Simulation summary

| compound | case | functional | remark | result |
|---|---|---|---|---|
| adsorbate-free MgO(100) | etch step CH3F(g) → CH3 (on 1 O) + F (on 1 Mg) (CH3F breaking its C-F bond), 1.41 nm² supercell | transition-state theory on HSE06-D3(BJ)//r2SCAN+rVV10 | not checked against measurements | log10 reaction rate (s⁻¹ per free site, from gas, 1 Torr, 25 °C) -33.1; log10 reaction rate (s⁻¹ per free site, from gas, 1 Torr, 250 °C) -17.8; log10 reaction rate (s⁻¹ per free site, from gas, 1 Torr, 600 °C) -9.4; log10(k/s⁻¹) for barrier crossing from the adsorbed state at 25 °C -29.2; log10(k/s⁻¹) for barrier crossing from the adsorbed state at 250 °C -11.5; log10(k/s⁻¹) for barrier crossing from the adsorbed state at 600 °C -2.1 |
| H-passivated Si(110) | reaction GeCl4(g) + H* → GeCl3* + HCl(g) (exchange with a surface group; the two bonds swap partners) at a surface Si atom, 1.25 nm² surface cell | transition-state theory on r2SCAN+rVV10 | not checked against measurements | log10 reaction rate (s⁻¹ per free site, from the gas, 1 Torr, 400 °C) -12.9; log10 reaction rate (s⁻¹ per free site, from the gas, 1 Torr, 600 °C) -9.3; log10 reaction rate (s⁻¹ per free site, from the gas, 1 Torr, 800 °C) -7.0; log10 reaction rate (s⁻¹ per free site, from the gas, 1 Torr, 1000 °C) -5.4; log10(k/s⁻¹) from the adsorbed state at 400 °C -4.0; log10(k/s⁻¹) from the adsorbed state at 600 °C -0.1 |
| clean Ge0.875Sn0.125(001)-2×1, strained to the lattice of Ge (−1.9%) | reaction SiH4(g) → SiH3* + H* (dissociative adsorption) at the two atoms of one dimer (bare Ge and bare Ge), 2.56 nm² cell | transition-state theory on rev-vdW-DF2//r2SCAN+rVV10 | r2SCAN+rVV10 missed its lab check on barriers; one random arrangement of the alloy | base-10 logarithm of the per-site rate (s⁻¹, per free site) of barrier crossing from the gas at 1 Torr and 300 °C -0.9; base-10 logarithm of the per-site rate (s⁻¹, per free site) of barrier crossing from the gas at 1 Torr and 400 °C -0.3; base-10 logarithm of the per-site rate (s⁻¹, per free site) of barrier crossing from the gas at 1 Torr and 500 °C 0.2; log10(k/s⁻¹) from the adsorbed state at 300 °C 6.3; log10(k/s⁻¹) from the adsorbed state at 400 °C 7.2; log10(k/s⁻¹) from the adsorbed state at 500 °C 7.8 |
| hydrogen-passivated silicon (110) surface outside the reaction site | reaction Si2H6(g) → SiH3* + SiH3* (dissociative adsorption) at two bonded surface atoms (bare Ge and bare Ge), surface cell area 1.25 nm² | transition-state theory on RPBE//r2SCAN+rVV10 | r2SCAN+rVV10 missed its lab check on barriers | base-10 logarithm of the per-site rate (s⁻¹, per free site) of barrier crossing from the gas at 1 Torr and 400 °C -7.7; base-10 logarithm of the per-site rate (s⁻¹, per free site) of barrier crossing from the gas at 1 Torr and 600 °C -5.6; base-10 logarithm of the per-site rate (s⁻¹, per free site) of barrier crossing from the gas at 1 Torr and 800 °C -4.2; base-10 logarithm of the per-site rate (s⁻¹, per free site) of barrier crossing from the gas at 1 Torr and 1000 °C -3.2 |
| single-silanol-terminated (101) surface of α-cristobalite SiO2 with a hydroxyl density of 4.9 nm⁻² | etch step (*NH)SiF3 + H2O(g) → *NH2 + SiF3(OH)(g) (H2O breaking the last Si-N back bond), 1.63 nm² supercell | transition-state theory on HSE06-D3(BJ)//r2SCAN+rVV10 | r2SCAN+rVV10 missed its lab check on barriers | log10 reaction rate (s⁻¹ per free site, from gas, 1 Torr, 250 °C) -4.4; log10 reaction rate (s⁻¹ per free site, from gas, 1 Torr, 600 °C) -2.0; log10(k/s⁻¹) for barrier crossing from the adsorbed state at 25 °C -10.6; log10(k/s⁻¹) for barrier crossing from the adsorbed state at 250 °C -1.1; log10(k/s⁻¹) for barrier crossing from the adsorbed state at 600 °C 4.0 |
| (111)-oriented silver with a clean surface | etch step HF(g) → F (on 1 Ag) + H (on 3 Ag) (HF breaking its H-F bond), surface unit cell of 1.15 nm² | transition-state theory on rev-vdW-DF2//r2SCAN+rVV10 | not checked against measurements | log10 of the rate per empty site in s⁻¹ for gas-phase reactant at 1 Torr crossing the barrier at 25 °C -12.4; log10 of the rate per empty site in s⁻¹ for gas-phase reactant at 1 Torr crossing the barrier at 250 °C -5.5; log10 of the rate per empty site in s⁻¹ for gas-phase reactant at 1 Torr crossing the barrier at 600 °C -1.7; log10(k/s⁻¹) from the adsorbed state at 25 °C -6.4 |
| clean Ge(001)-2×1, strained by −1.5% in its plane | reaction SiHCl3(g) → SiHCl2* + Cl* (dissociative adsorption; the two halves go to the two atoms of one dimer) at whichever two nearby dimer atoms give the lowest path (bare Ge and bare Ge), 2.48 nm² cell | transition-state theory on RPBE//r2SCAN+rVV10 | r2SCAN+rVV10 missed its lab check on barriers | base-10 logarithm of the per-site rate (s⁻¹, per free site) of barrier crossing from the gas at 1 Torr and 300 °C -6.0; base-10 logarithm of the per-site rate (s⁻¹, per free site) of barrier crossing from the gas at 1 Torr and 400 °C -5.0; base-10 logarithm of the per-site rate (s⁻¹, per free site) of barrier crossing from the gas at 1 Torr and 500 °C -4.2 |
| otherwise H-covered 4H-SiC(000-1) with bilayer steps | reaction SiH3CH3(g) → SiH2CH3* + H* (dissociative adsorption; SiH2CH3 goes to the C atom and H to the Si atom) at an atom of a step's edge and the lower terrace's nearest (bare Si and bare C), 2.62 nm² cell | transition-state theory on RPBE//r2SCAN+rVV10 | r2SCAN+rVV10 missed its lab check on barriers; a barrierless path may exist; a lower path may exist; the saddle may be that of another motion | base-10 logarithm of the per-site rate (s⁻¹, per free site) of barrier crossing from the gas at 1 Torr and 1100 °C 1.1; base-10 logarithm of the per-site rate (s⁻¹, per free site) of barrier crossing from the gas at 1 Torr and 1350 °C 1.3; base-10 logarithm of the per-site rate (s⁻¹, per free site) of barrier crossing from the gas at 1 Torr and 1600 °C 1.4 |
| clean 2×1 surface of pseudomorphic Si0.75Ge0.25(001) with the Si in-plane lattice parameter (in-plane strain −1.0%) | reaction AsH3(g) → AsH2* + H* (dissociative adsorption) at the two atoms of one dimer (bare Si and bare Si), surface cell area 2.36 nm² | transition-state theory on RPBE//r2SCAN+rVV10 | r2SCAN+rVV10 missed its lab check on barriers; one random arrangement of the alloy | base-10 logarithm of the per-site rate (s⁻¹, per free site) of barrier crossing from the gas at 1 Torr and 400 °C 0.6; base-10 logarithm of the per-site rate (s⁻¹, per free site) of barrier crossing from the gas at 1 Torr and 600 °C 1.1; base-10 logarithm of the per-site rate (s⁻¹, per free site) of barrier crossing from the gas at 1 Torr and 800 °C 1.4; base-10 logarithm of the per-site rate (s⁻¹, per free site) of barrier crossing from the gas at 1 Torr and 1000 °C 1.7; log10(k/s⁻¹) from the adsorbed state at 400 °C 8.6; log10(k/s⁻¹) from the adsorbed state at 600 °C 9.6 |
| bare silicon (001) wafer surface, 2×1 reconstructed | reaction SiH2Cl2(g) → SiHCl2* + H* (dissociative adsorption; SiHCl2 goes to the As atom and H to the Si atom) at the two atoms of one dimer (bare Si and bare As), surface cell area 2.36 nm² | transition-state theory on HSE06-D3(BJ)//r2SCAN+rVV10 | r2SCAN+rVV10 missed its lab check on barriers; its electronic state is in doubt | base-10 logarithm of the per-site rate (s⁻¹, per free site) of barrier crossing from the gas at 1 Torr and 400 °C -0.4; base-10 logarithm of the per-site rate (s⁻¹, per free site) of barrier crossing from the gas at 1 Torr and 600 °C 0.1; base-10 logarithm of the per-site rate (s⁻¹, per free site) of barrier crossing from the gas at 1 Torr and 800 °C 0.4; base-10 logarithm of the per-site rate (s⁻¹, per free site) of barrier crossing from the gas at 1 Torr and 1000 °C 0.7; log10(k/s⁻¹) from the adsorbed state at 400 °C 5.8; log10(k/s⁻¹) from the adsorbed state at 600 °C 7.1 |
| GaN(11-20) clean surface | reaction GaCl3(g) → GaCl2* + Cl* (dissociative adsorption; GaCl2 goes to the Ga atom and Cl to the N atom) at two bonded surface atoms (bare Ga and bare N), surface cell area 1.14 nm² | transition-state theory on RPBE//r2SCAN+rVV10 | r2SCAN+rVV10 missed its lab check on barriers; a lower path may exist; its electronic state is in doubt | base-10 logarithm of the per-site rate (s⁻¹, per free site) of barrier crossing from the gas at 1 Torr and 900 °C -5.9; base-10 logarithm of the per-site rate (s⁻¹, per free site) of barrier crossing from the gas at 1 Torr and 1100 °C -4.8; log10(k/s⁻¹) from the adsorbed state at 700 °C -2.9; log10(k/s⁻¹) from the adsorbed state at 900 °C -0.1; log10(k/s⁻¹) from the adsorbed state at 1100 °C 1.9 |
| β-Si3N4(0001) with 6.0 × 10¹⁴ NH2/cm² and 6.0 × 10¹⁴ NH/cm² | etch step (*N)2(*NH)HfF + H2O(g) → (*N)2HfF(OH)···*NH2 (H2O adding across the Hf-N back bond (to *NH); Hf in place of the reacting Si atom; the site also has a dative bond to *NH), 1.50 nm² supercell | transition-state theory on RPBE//r2SCAN+rVV10 | r2SCAN+rVV10 missed its lab check on barriers | log10 reaction rate (s⁻¹ per free site, from gas, 1 Torr, 25 °C) -6.9; log10 reaction rate (s⁻¹ per free site, from gas, 1 Torr, 250 °C) -3.4; log10 reaction rate (s⁻¹ per free site, from gas, 1 Torr, 600 °C) -1.3 |
| bare α-Al2O3(0001) | ligand transfer O* + CF4 → O-CF3* + F*, which hands F to a top Al atom (originally bonded to 3 O), 1.37 nm² cell | transition-state theory on RPBE//r2SCAN+rVV10 | not checked against measurements | log10 of the rate per empty site in s⁻¹ for gas-phase reactant at 1 Torr crossing the barrier at 150 °C -20.8; log10 of the rate per empty site in s⁻¹ for gas-phase reactant at 1 Torr crossing the barrier at 250 °C -16.4; log10 of the rate per empty site in s⁻¹ for gas-phase reactant at 1 Torr crossing the barrier at 350 °C -13.4 |
| hydroxylated (001) surface of anatase TiO2, bearing 4.7 terminal OH groups per square nanometre | reaction O-Ti(OiPr)3* + O3 → O-Ti(OiPr)2(OCMe2-OOOH)* (oxidant's insertion; following O-H* + Ti(OiPr)4 → O-Ti(OiPr)3* + iPrOH; the grafted Ti is bonded to one O and one OH of the surface), surface cell area 1.28 nm² | transition-state theory on HSE06-D3(BJ)//r2SCAN+rVV10 | not checked against measurements; one determinant describes ozone poorly | base-10 logarithm of the per-site rate (s⁻¹, per free site) of barrier crossing from the gas at 1 Torr and 100 °C 1.6; base-10 logarithm of the per-site rate (s⁻¹, per free site) of barrier crossing from the gas at 1 Torr and 200 °C 1.6; base-10 logarithm of the per-site rate (s⁻¹, per free site) of barrier crossing from the gas at 1 Torr and 300 °C 1.7; base-10 logarithm of the per-site rate (s⁻¹, per free site) of barrier crossing from the gas at 1 Torr and 400 °C 1.8 |
| hydroxylated monoclinic-phase ZrO2 (-111), bridging OH site density 4.5 per nm² | reaction O-Zr(C5H5)(NMe2)2* + H2O → O-Zr(C5H5)(NMe2)(OH)* + HNMe2 (co-reactant's ligand exchange; following O-H* + ZrCp(NMe2)3 → O-Zr(C5H5)(NMe2)2* + HNMe2; the grafted Zr is bonded to two O of the surface), surface cell area 1.33 nm² | transition-state theory on HSE06-D3(BJ)//r2SCAN+rVV10 | r2SCAN+rVV10 missed its lab check on barriers; a higher saddle may lie on the way; the barrier may be largely the molecule's release from another site | base-10 logarithm of the per-site rate (s⁻¹, per free site) of barrier crossing from the gas at 1 Torr and 300 °C -4.3; base-10 logarithm of the per-site rate (s⁻¹, per free site) of barrier crossing from the gas at 1 Torr and 400 °C -3.4; log10(k/s⁻¹) from the adsorbed state at 100 °C -11.0; log10(k/s⁻¹) from the adsorbed state at 200 °C -6.0; log10(k/s⁻¹) from the adsorbed state at 300 °C -2.7; log10(k/s⁻¹) from the adsorbed state at 400 °C -0.4 |
| adsorbate-free TiN(100) | etch step *NH + HF(g) → F (on 1 Ti) + *NH-H (HF splitting its H-F bond; once the site has reacted with 1 HF), surface unit cell of 1.16 nm² | transition-state theory on RPBE//r2SCAN+rVV10 | not checked against measurements; a barrierless path may exist; a higher saddle may lie on the way | log10 of the rate per empty site in s⁻¹ for gas-phase reactant at 1 Torr crossing the barrier at 250 °C 1.1; log10 of the rate per empty site in s⁻¹ for gas-phase reactant at 1 Torr crossing the barrier at 600 °C 1.7; log10(k/s⁻¹) from the adsorbed state at 25 °C -0.5; log10(k/s⁻¹) from the adsorbed state at 250 °C 5.4; log10(k/s⁻¹) from the adsorbed state at 600 °C 8.5 |